Calculated properties

InAl₃ (I4/mmm), +1% biaxial strain in the (001) plane
functional: LDA
density of states within about 0.2 eV of the Fermi level: 0.426 states/eV per atom
mean Fermi velocity: 13.80 10⁵ m/s

Ta₅NbHf₄Si₆ (P3)
functional: GGA-PBEsol
remark: doubtful: the average over energy may be far from the value at the Fermi level itself, and can even change the other way
density of states within about 0.4 eV of the Fermi level: 0.674 states/eV per atom

γ-germanium(IV) nitride (Fd-3m)
functional: r²SCAN
theoretical band gap: 2.66 eV

MoWO₆ (P4mm), -1.5% biaxial strain in the (001) plane
functional: GGA-PBEsol
remark: doubtful: the gap is so narrow that the bands may be crossed or inverted
theoretical smallest direct gap: 0.127 eV

RbK₂SbCl₆ (Fm-3m)
functional: LAK
volume: 36.7 Å³/atom

GaAgCo (P3m1), no spin
functional: GGA-PBE
lattice constant a: 2.828 Å
lattice constant c: 6.354 Å
density: 8.926 g/cm³
mean distance to the nearest neighbour: 2.536 Å

Sn₃Ag₅Au₄ (P3m1), on the lattice of Ni4Ag5Sn3
functional: GGA-PBEsol
density of states within about 0.4 eV of the Fermi level: 0.222 states/eV per atom

PbSi₇ (R3m)
functional: r²SCAN
volume: 22.2 Å³/atom